ωB97M-V/SMD//B3LYP-D4 with no outer waters and a literature proton hydration energy run on aqueous protolysis reaction [Au(NH₃)₃(H₂O)]³⁺ ⇄ [Au(NH₃)₃(OH)]²⁺ + H⁺ (remark: this method missed its lab check; the method's mean absolute error on like measurements is 4.1 log units) finished: pKa at 25 °C = -11.2, standard Gibbs energy of reaction at 25 °C = -63.9 kJ/mol
DLPNO-CCSD(T)/CBS//B3LYP-D4 plus ωB97M-V/SMD solvation with no outer waters and a literature proton hydration energy run on the aqueous equilibrium [WOF4(H2O)] ⇌ [WOF4(OH)]⁻ + H⁺ (remark: the same calculation in ωB97M-V/SMD missed its lab check; the method's mean absolute error on like measurements is 4.4 log units) finished: pKa at 25 °C = -3.2
ωB97M-V/SMD//B3LYP-D4 with no outer waters and a literature proton hydration energy run on aqueous deprotonation with ligand loss [Cu(H₂PO₄)(H₂O)₅]⁺ → [Cu(HPO₄)(H₂O)₄] + H₂O + H⁺, ligand, in any protonation state: phosphate (remark: this method missed its lab check; the method's mean absolute error on like measurements is 4.1 log units) finished: pKa at 25 °C = 1.4, standard Gibbs energy of reaction at 25 °C = 8.1 kJ/mol
PBE0-D3(BJ)/SMD//B3LYP-D4 with 12 explicit outer waters run on ionization equilibrium [Ni(C₆H₅O₂)(H₂O)₄]⁺ ⇌ H⁺ + [Ni(C₆H₄O₂)(H₂O)₄] in aqueous media, ligand, in any protonation state: catecholate (remark: the same calculation in ωB97M-V/SMD missed its lab check; the method's mean absolute error on like measurements is 2.2 log units) finished: pKa at 25 °C = 2.3
PBE0-D3(BJ)/SMD//B3LYP-D4 with 12 explicit outer waters run on the aqueous equilibrium [GeF2(OH)3]⁻ + H2O ⇌ [GeF2(OH)4]²⁻ + H⁺ (remark: the same calculation in ωB97M-V/SMD missed its lab check; the method's mean absolute error on like measurements is 2.2 log units) finished: pKa at 25 °C = 10.3
PBE0-D3(BJ)/SMD//B3LYP-D4 with no outer waters and a literature proton hydration energy run on the aqueous equilibrium [TaCl(OH)4(H2O)] ⇌ [TaOCl(OH)3(H2O)]⁻ + H⁺ (remark: the same calculation in ωB97M-V/SMD missed its lab check; the method's mean absolute error on like measurements is 4.1 log units) finished: pKa at 25 °C = 5.7
PBE0-D3(BJ)/SMD//B3LYP-D4 with no outer waters and a literature proton hydration energy run on aqueous protolysis reaction [Fe(C₂H₃N₃)(H₂O)₅]³⁺ ⇄ [Fe(C₂H₃N₃)(OH)(H₂O)₄]²⁺ + H⁺, ligand, in any protonation state: 1,2,4-triazole (remark: the same calculation in ωB97M-V/SMD missed its lab check; the method's mean absolute error on like measurements is 4.1 log units) finished: pKa at 25 °C = -5.7
LC-ωPBE-D3(BJ)/SMD//B3LYP-D4 with no outer waters and a literature proton hydration energy run on ionization equilibrium [Ir(OH)₃(H₂O)₃]⁺ ⇌ H⁺ + [Ir(OH)₄(H₂O)₂] in aqueous media (remark: the same calculation in ωB97M-V/SMD missed its lab check; the method's mean absolute error on like measurements is 4.1 log units) finished: pKa at 25 °C = 1.8